crystal & space group & system & method & vacuum work function [eV] \\
\hline
NbTe$_3$ & Cmcm & two-dimensional structure, 1 ML & r²SCAN & 4.95 \\